atomic O adsorbed on fluorinated rutile TiO2(110), with 5.2 terminal F and 5.2 bridging F per nm², adsorbate surface density 0.87 × 10¹⁸ m⁻²
functional: rev-vdW-DF2//r²SCAN+rVV10
remark: not checked against measurements; depends on the slab's thickness; the surface is metastable, as it has a lower form
adsorption energy (negative if bound): -1.62 eV
adsorption energy (against half a free O2 molecule): 1.46 eV

aqueous cleavage of the Sn-O bond of Sn(CH3)(OH)2-OSn(OH)2CH3 (a cluster model of a tin-oxo resist) by acetic acid, with 3 extra explicit water molecules and 1 M etchant, route where the new group first attaches to the metal
functional: r²SCAN-D4/SMD//B3LYP-D4
remark: this method missed its lab check; includes the metal's uptake of water; the metal may hold too few waters; forms with a further bridge, which can be much lower, were left out
Gibbs energy of the reactant complex relative to the separated reactants (25 °C): -15.0 kJ/mol
Gibbs energy of the intermediate relative to the separated reactants (with the bond whole and a new group other than water on the metal, 25 °C): -36.9 kJ/mol
Gibbs energy of the product complex relative to the separated reactants (25 °C): -24.9 kJ/mol

reaction Ru(Cp)* + O* → Ru* + cyclo[CH(O)CHCHCHCH]* on Ru(10-11)
functional: rev-vdW-DF2
remark: this method puts whole depositions too far uphill
reaction energy (each species adsorbed separately): 1.05 eV

the first intermediate in the aqueous cleavage of the Si-N bond of SiH(NH2)2-NHSiH3 (a cluster model of hydrogen-rich nitride or polysilazane) by water, 3 further explicit waters, in pure water, associative path; at this point: adduct
functional: ωB97M-V/SMD//B3LYP-D4
Si-N Wiberg bond order (bond to the leaving group): 0.75
intrinsic atomic orbital charge on the central Si: 1.51 e
intrinsic atomic orbital charge on the leaving N: -1.18 e
Si-O Wiberg bond order (new bond): 0.56

gaseous AlCl(PH3)⁻, doublet, anion of: chloro(phosphine)aluminium
functional: ωB97X-D3(BJ)
Al-Cl distance: 2.336 Å
Al-P distance: 2.509 Å
Cl-Al-P angle: 85 degrees

InGaZnO₄ in the amorphous phase, In atom (bonded to 6 O; to 5 O without the defect; 3.36 Å from the defect) at an O vacancy (charge +2; the missing O was bonded to 1 In, 1 Ga and 1 Zn; nearest metals Zn at 2.0 Å, Ga at 2.3 Å, In at 2.5 Å, Ga at 3.1 Å and Ga at 3.3 Å)
functional: r²SCAN
remark: such values missed their lab check, which had only other elements; a learned potential made the glass
quadrupole coupling C_Q of ¹¹⁵In: 124 MHz
field-gradient asymmetry η: 0.78

amorphous In-Ga-Zn oxide (In:Ga:Zn = 4:1:1), In atom (bonded to 6 O; 4.00 Å from the defect) at an O vacancy holding one H (charge +1; as H on metal; the missing O was bonded to 1 In and 2 Ga; nearest metals Ga at 1.8 Å, In at 2.3 Å, Ga at 2.7 Å, In at 3.6 Å and In at 3.6 Å)
functional: LAK on r²SCAN geometries
remark: such values missed their lab check, which had only other elements; a learned potential made the glass
quadrupole coupling C_Q of ¹¹⁵In: 170 MHz

aqueous [Cu(C4H2O4)(H2O)3], square pyramidal, doublet, ligand bound by 2 carboxyl O; ligand, in any protonation state: maleate
functional: ωB97M-V/SMD//B3LYP-D4 with no outer waters
HOMO energy: -9.866 eV
LUMO energy (may be a diffuse state): -0.609 eV
continuum solvation energy: -242.0 kJ/mol
dipole moment: 21.29 D